Simulation summary

| crystal | case | method | remark | result |
|---|---|---|---|---|
| gaseous NbCl4(SMe) | name: tetrachloro(methanethiolato)niobium | CCSD(T)//ωB97X-D3(BJ) | not checked against measurements | ionization energy without geometry relaxation 9.79 eV; adiabatic IP 8.88 eV; vertical electron affinity EA_v 2.65 eV; EA_ad 3.06 eV; anion VDE 3.23 eV |
| gaseous GeH2(NMe2)2 | name: bis(dimethylamino)germane | CCSD(T)//ωB97X-D3(BJ) | not checked against measurements | ionization energy without geometry relaxation 8.16 eV; adiabatic IP 7.51 eV |
| gaseous WOCl4(thf) | name: tetrachlorooxo(tetrahydrofuran)tungsten | ωB97M-V//ωB97X-D3(BJ) | not checked against measurements; an electronic state is unsure | ionization energy without geometry relaxation 10.61 eV |
| gaseous Cu(nacnac)(NCMe) | name: (acetonitrile)(N,N'-dimethyl-2,4-pentanediiminato)copper | PBE0-D3(BJ)//ωB97X-D3(BJ) | not checked against measurements | ionization energy without geometry relaxation 6.45 eV; adiabatic IP (cation undergoes rearrangement) 5.94 eV |
| gaseous La(OH)(OEt)2 | name: diethoxo(hydroxo)lanthanum | ωB97M-V//ωB97X-D3(BJ) | not checked against measurements | ionization energy without geometry relaxation 9.12 eV; adiabatic IP 8.18 eV; vertical electron affinity EA_v 0.21 eV; EA_ad 0.30 eV; anion VDE 0.43 eV |
| gaseous MoS3 | name: molybdenum trisulfide | B2GP-PLYP-D3(BJ)//ωB97X-D3(BJ) | not checked against measurements; spin-contaminated; this method's vertical and adiabatic electronic energies are in an impossible order, so at least one is poor | ionization energy without geometry relaxation 9.32 eV |
| gaseous MnCp(CO)(OH2) | name: aqua(carbonyl)(cyclopentadienyl)manganese | B2GP-PLYP-D3(BJ)//ωB97X-D3(BJ) | not checked against measurements; a ground state's spin is unsure; spin-contaminated | ionization energy without geometry relaxation 5.76 eV; adiabatic IP 5.18 eV; vertical electron affinity EA_v 0.11 eV; adiabatic electron affinity for forming the anion as weakly bound fragments 0.64 eV |
| gaseous TeH(OtBu) | name: (tert-butoxo)hydridotellurium | CCSD(T)//ωB97X-D3(BJ) | not checked against measurements | ionization energy without geometry relaxation 8.30 eV; EA_ad 0.71 eV; anion VDE 1.69 eV |